Ra2CoF6 in I4/mmm was studied in r²SCAN+U, where its electrons per atom (filled shells, Co 3d) equals 7.2, its band centre from the valence band top (filled shells, Co 3d) equals -2.21 eV, its electrons per atom (filled shells, F 2p) equals 5.8 and its band centre from the valence band top (filled shells, F 2p) equals -3.19 eV.
Rh2CuAl4 in P4/mmm was studied in r²SCAN, where its electrons per atom (filled shells, Rh 4d) equals 8.6, its band centre from the Fermi level (filled shells, Rh 4d) equals -3.16 eV, its electrons per atom (filled shells, Cu 3d) equals 9.7, its band centre from the Fermi level (filled shells, Cu 3d) equals -3.93 eV, its electrons per atom (filled shells, Al 3p) equals 2.1 and its band centre from the Fermi level (filled shells, Al 3p) equals -4.05 eV.
Within r²SCAN, CuPtSbS2 in Cmc21 is found to have an electrons per atom (filled shells, Cu 3d) of 9.7, a band centre from the Fermi level (filled shells, Cu 3d) of -2.23 eV, an electrons per atom (filled shells, Pt 5d) of 8.7, a band centre from the Fermi level (filled shells, Pt 5d) of -4.61 eV, an electrons per atom (filled shells, Sb 5s) of 1.6 and a band centre from the Fermi level (filled shells, Sb 5s) of -10.32 eV.
CaMg5Ga2 in Immm was studied in r²SCAN, where its electrons per atom (filled shells, Ga 4s) equals 1.7, its band centre from the Fermi level (filled shells, Ga 4s) equals -6.33 eV, its electrons per atom (filled shells, Ga 4p) equals 3.8 and its band centre from the Fermi level (filled shells, Ga 4p) equals -2.04 eV.
Pd3ZnIn3 in R-3m was studied in r²SCAN, where its electrons per atom (filled shells, Pd 4d) equals 9.4, its band centre from the Fermi level (filled shells, Pd 4d) equals -3.46 eV, its electrons per atom (filled shells, Zn 3d) equals 10, its band centre from the Fermi level (filled shells, Zn 3d) equals -7.51 eV, its electrons per atom (filled shells, In 5s) equals 1.1 and its band centre from the Fermi level (filled shells, In 5s) equals -6.41 eV.
Within r²SCAN+rVV10, C5H7ClN2O3S in P21/c is found to have an electrons per atom (filled shells, N 2p) of 3.9, a band centre from the valence band top (filled shells, N 2p) of -4.97 eV, an electrons per atom (filled shells, S 3p) of 1.5, a band centre from the valence band top (filled shells, S 3p) of -6.16 eV, an electrons per atom (filled shells, Cl 3p) of 5.0 and a band centre from the valence band top (filled shells, Cl 3p) of -2.49 eV.
BaMo2O2(P2O7)2 in P21/c was studied in r²SCAN+U, where its electrons per atom (filled shells, O 2p) equals 5.0 and its band centre from the valence band top (filled shells, O 2p) equals -3.66 eV.
Within r²SCAN+rVV10, Cs3Ag3Ta2S8 in C2 is found to have an electrons per atom (filled shells, Cs 5p) of 6.0, a band centre from the valence band top (filled shells, Cs 5p) of -7.86 eV, an electrons per atom (filled shells, Ag 4d) of 9.7, a band centre from the valence band top (filled shells, Ag 4d) of -3.51 eV, an electrons per atom (filled shells, Ta 5d) of 3.8 and an electrons per atom (filled shells, S 3p) of 4.7.
Cm(BF4)3 in P63/m was studied in r²SCAN, where its electrons per atom (filled shells, Cm 6d) equals 0.9, its band centre from the valence band top (filled shells, Cm 6d) equals -4.58 eV, its electrons per atom (filled shells, Cm 5f) equals 7.1, its band centre from the valence band top (filled shells, Cm 5f) equals -0.12 eV, its electrons per atom (filled shells, B 2p) equals 0.8 and its band centre from the valence band top (filled shells, B 2p) equals -5.43 eV.
Within r²SCAN+U, CsPu(PO4)2 in P-3 is found to have an electrons per atom (filled shells, P 3p) of 1.0, a band centre from the valence band top (filled shells, P 3p) of -4.84 eV, an electrons per atom (filled shells, O 2p) of 4.9 and a band centre from the valence band top (filled shells, O 2p) of -2.70 eV.
AgBiVO5 in P-1 was studied in r²SCAN, where its electrons per atom (filled shells, V 3d) equals 3.0, its band centre from the valence band top (filled shells, V 3d) equals -3.69 eV, its electrons per atom (filled shells, O 2p) equals 4.9 and its band centre from the valence band top (filled shells, O 2p) equals -2.91 eV.
TaNbCrMn in F-43m was studied in r²SCAN, where its electrons per atom (filled shells, Ta 5d) equals 4.0, its band centre from the Fermi level (filled shells, Ta 5d) equals -2.30 eV, its electrons per atom (filled shells, Nb 4d) equals 4.3, its band centre from the Fermi level (filled shells, Nb 4d) equals -2.39 eV, its electrons per atom (filled shells, Cr 3d) equals 5.2 and its band centre from the Fermi level (filled shells, Cr 3d) equals -1.50 eV.
Tl2CeNpO6 in Fm-3m was studied in r²SCAN+U, where its electrons per atom (filled shells, O 2p) equals 4.6 and its band centre from the valence band top (filled shells, O 2p) equals -2.27 eV.
Ca2LaCu2GaO7 in P1 was studied in r²SCAN+U, where its electrons per atom (filled shells, La 5d) equals 1.2, its band centre from the valence band top (filled shells, La 5d) equals -3.44 eV, its electrons per atom (filled shells, La 4f) equals 0.2, its band centre from the valence band top (filled shells, La 4f) equals -2.37 eV, its electrons per atom (filled shells, Cu 3d) equals 9.2 and its band centre from the valence band top (filled shells, Cu 3d) equals -3.93 eV.
GaCr2V2Se8 in Imm2 was studied in r²SCAN, where its electrons per atom (filled shells, Ga 4s) equals 1.1, its band centre from the Fermi level (filled shells, Ga 4s) equals -7.91 eV, its electrons per atom (filled shells, Ga 4p) equals 1.7, its electrons per atom (filled shells, Cr 3d) equals 4.8, its band centre from the Fermi level (filled shells, Cr 3d) equals -2.41 eV and its electrons per atom (filled shells, V 3d) equals 3.7.
PtSi in I4/mcm was studied in r²SCAN, where its electrons per atom (filled shells, Pt 5d) equals 9.0, its band centre from the Fermi level (filled shells, Pt 5d) equals -3.85 eV, its electrons per atom (filled shells, Si 3p) equals 2.7 and its band centre from the Fermi level (filled shells, Si 3p) equals -4.45 eV.
Within r²SCAN, Rh4SiSb3 in Pm is found to have an electrons per atom (filled shells, Rh 4d) of 8.5, a band centre from the Fermi level (filled shells, Rh 4d) of -3.09 eV, an electrons per atom (filled shells, Si 3p) of 2.6, a band centre from the Fermi level (filled shells, Si 3p) of -3.98 eV, an electrons per atom (filled shells, Sb 5s) of 1.6 and a band centre from the Fermi level (filled shells, Sb 5s) of -10.40 eV.
MgPtZn in P-6m2 was studied in r²SCAN, where its electrons per atom (filled shells, Pt 5d) equals 9.4, its band centre from the Fermi level (filled shells, Pt 5d) equals -3.39 eV, its electrons per atom (filled shells, Zn 3d) equals 10 and its band centre from the Fermi level (filled shells, Zn 3d) equals -7.50 eV.
Within r²SCAN, Y2Ir12P7 in P-3 is found to have an electrons per atom (filled shells, Y 4d) of 2.2, a band centre from the Fermi level (filled shells, Y 4d) of -3.90 eV, an electrons per atom (filled shells, Ir 5d) of 7.9, a band centre from the Fermi level (filled shells, Ir 5d) of -3.85 eV, an electrons per atom (filled shells, P 3p) of 3.4 and a band centre from the Fermi level (filled shells, P 3p) of -6.43 eV.
K3CeP2S8 in P21/c was studied in r²SCAN+rVV10, where its electrons per atom (filled shells, K 3p) equals 6.0, its band centre from the valence band top (filled shells, K 3p) equals -14.02 eV, its electrons per atom (filled shells, Ce 5d) equals 1.7, its electrons per atom (filled shells, Ce 4f) equals 1.2, its band centre from the valence band top (filled shells, Ce 4f) equals -0.21 eV and its electrons per atom (filled shells, P 3p) equals 2.8.
Within r²SCAN, BiPdIrO6 in P42nm is found to have an electrons per atom (filled shells, Ir 5d) of 6.5, a band centre from the Fermi level (filled shells, Ir 5d) of -4.11 eV, an electrons per atom (filled shells, O 2p) of 4.9 and a band centre from the Fermi level (filled shells, O 2p) of -4.35 eV.
Within r²SCAN, PdTa3S6 in P63/mcm is found to have an electrons per atom (filled shells, Pd 4d) of 9.0, a band centre from the Fermi level (filled shells, Pd 4d) of -3.08 eV, an electrons per atom (filled shells, Ta 5d) of 3.9, an electrons per atom (filled shells, S 3p) of 4.4 and a band centre from the Fermi level (filled shells, S 3p) of -4.22 eV.
Within r²SCAN+rVV10, LaScTe2 in R3m is found to have an electrons per atom (filled shells, Te 5s) of 1.6, a band centre from the Fermi level (filled shells, Te 5s) of -12.42 eV, an electrons per atom (filled shells, Te 5p) of 4.5 and a band centre from the Fermi level (filled shells, Te 5p) of -4.14 eV.
Within r²SCAN, Ru2GaB2 in I4/mmm is found to have an electrons per atom (filled shells, B 2p) of 2.2 and a band centre from the Fermi level (filled shells, B 2p) of -4.37 eV.
Within r²SCAN, Mg3RhPd2In3 in P-62m is found to have an electrons per atom (filled shells, Rh 4d) of 8.6, a band centre from the Fermi level (filled shells, Rh 4d) of -2.32 eV, an electrons per atom (filled shells, Pd 4d) of 9.5, a band centre from the Fermi level (filled shells, Pd 4d) of -3.01 eV, an electrons per atom (filled shells, In 5s) of 1.3 and a band centre from the Fermi level (filled shells, In 5s) of -5.88 eV.
Within r²SCAN, Sc2Ti4Sn3N3 in C2/c is found to have an electrons per atom (filled shells, Sc 3d) of 1.8, a band centre from the Fermi level (filled shells, Sc 3d) of -2.99 eV, an electrons per atom (filled shells, Ti 3d) of 2.8, a band centre from the Fermi level (filled shells, Ti 3d) of -2.60 eV, an electrons per atom (filled shells, Sn 5s) of 1.4 and a band centre from the Fermi level (filled shells, Sn 5s) of -7.91 eV.
Within r²SCAN+rVV10, Cs3Ce3SnSe8 in R-3m is found to have an electrons per atom (filled shells, Cs 5p) of 6.0, a band centre from the Fermi level (filled shells, Cs 5p) of -9.04 eV, an electrons per atom (filled shells, Ce 5d) of 1.8, an electrons per atom (filled shells, Ce 4f) of 1.1, a band centre from the Fermi level (filled shells, Ce 4f) of -0.47 eV and an electrons per atom (filled shells, Sn 5s) of 1.5.
Ag6AuSn in Pmm2 was studied in r²SCAN, where its electrons per atom (filled shells, Sn 5p) equals 3.3 and its band centre from the Fermi level (filled shells, Sn 5p) equals -3.43 eV.
Sc4NS in C2/m was studied in r²SCAN, where its electrons per atom (filled shells, Sc 3d) equals 1.8, its band centre from the Fermi level (filled shells, Sc 3d) equals -1.96 eV, its electrons per atom (filled shells, N 2p) equals 4.2, its band centre from the Fermi level (filled shells, N 2p) equals -4.31 eV, its electrons per atom (filled shells, S 3p) equals 4.6 and its band centre from the Fermi level (filled shells, S 3p) equals -5.62 eV.
Within r²SCAN+U, BaSr4Mo5O15 in P4/mmm is found to have an electrons per atom (filled shells, Ba 5p) of 5.9, a band centre from the Fermi level (filled shells, Ba 5p) of -12.68 eV, an electrons per atom (filled shells, Mo 4d) of 3.9, a band centre from the Fermi level (filled shells, Mo 4d) of -4.60 eV, an electrons per atom (filled shells, O 2p) of 5.1 and a band centre from the Fermi level (filled shells, O 2p) of -4.75 eV.
Within r²SCAN+rVV10, C16H14N2NiO5 in P-1 is found to have an electrons per atom (filled shells, C 2p) of 2.5, a band centre from the valence band top (filled shells, C 2p) of -5.55 eV, an electrons per atom (filled shells, O 2p) of 4.8 and a band centre from the valence band top (filled shells, O 2p) of -3.97 eV.
Ag2S3 in Fdd2 was studied in r²SCAN+rVV10, where its electrons per atom (filled shells, Ag 4d) equals 9.8, its band centre from the valence band top (filled shells, Ag 4d) equals -4.35 eV, its electrons per atom (filled shells, S 3p) equals 4.3 and its band centre from the valence band top (filled shells, S 3p) equals -4.44 eV.